Simulation summary

r2SCAN meta-GGA run on Co₂MgLa [Pmma] finished: density ρ = 5.86 g/cm^3, formation energy with respect to competing phases = 43 meV atom⁻¹, cohesive energy (E_coh) = 3.81 eV atom⁻¹, electronic density of states at the Fermi level N(EF) = 0.56 per eV per atom
r2SCAN meta-GGA run on MnTi₄N₂ [Cmcm], (012) face finished: surface energy σ = 2.2 J/m²
r2SCAN meta-GGA run on Ni₂Na₃O₆ [C2/m] finished: total magnetic moment per atom = 0.1 μB/atom
DFT-LDA run on TiV4W3 [P-4m2] finished: total magnetic moment per atom = 0.0 μB/atom